| compound | space group | case | theory | mean absorption of a small sphere in water from 400 to 700 nm [μm² per μm³] | mean absorption of a small sphere in water from 700 to 1350 nm [μm² per μm³] | mean ε2 of the transitions between bands from 800 to 2500 nm |
|---|---|---|---|---|---|---|
| MgIr8 | I4/mmm | wavelength: 633, thickness: 10 | PBEsol | 9.0 | 2.2 | 107.9 |
| Ni<sub>5</sub>Te<sub>4</sub> | Pmm2 | wavelength: 633, thickness: 10 | r2SCAN | 26.4 | 6.4 | 36.1 |
| IrRh<sub>4</sub>Sc | C2/m | wavelength: 633, thickness: 10 | PBEsol | 11.4 | 2.0 | 88.3 |
| CsRhPd2Sb2 | P-3m1 | wavelength: 633, thickness: 10 | PBEsol | 23.8 | 6.5 | 12.1 |
| PdIrLu<sub>2</sub> | Fm-3m | wavelength: 633, thickness: 10 | PBEsol | 23.8 | 5.9 | 25.6 |
| zirconium silicon sulfide | P4/nmm | wavelength: 827, thickness: 10 | r2SCAN | 11.7 | 5.9 | 10.8 |
| Zr2Ir | I4/mcm | wavelength: 633, thickness: 10 | r2SCAN | 14.0 | 4.6 | 49.3 |